DFT results

At the r2SCAN+rVV10 level, Be13Ti [Fm-3c] shows a formation energy of -0.12 eV/atom.
At the DFT (r2SCAN) level, Ir3Be4 [R-3] shows a formation energy of -0.57 eV/atom.
According to DFT (r2SCAN), Ba3CaSi2O8 [P-3m1] has a formation energy of -3.29 eV/atom.
According to DFT (r2SCAN), BSe [P63/mmc] has a formation energy of -0.20 eV/atom.
At the hybrid DFT (HSE06) level, AlLuLa2O6 [R-3] shows a formation energy of -3.45 eV/atom.
According to r2SCAN+rVV10, AsPO4 [Pnma] has a formation energy of -1.92 eV/atom.
According to DFT (r2SCAN), NiRb2P2 [Cmcm] has a formation energy of -0.56 eV/atom.
At the r2SCAN+D4 level, ordered AuTe0.5S0.5 [Pmn21] shows a formation energy of -0.06 eV/atom.
At the r2SCAN+U level, Hg2MnUO6 [C2] shows a formation energy of -1.88 eV/atom.
According to DFT (r2SCAN), Cu6BaO8 [Cmmm] has a formation energy of -1.02 eV/atom.
According to DFT (r2SCAN), WLaO4Br [P-1] has a formation energy of -2.77 eV/atom.
According to DFT (r2SCAN), VCrBeO4 [Pnma] has a formation energy of -2.66 eV/atom.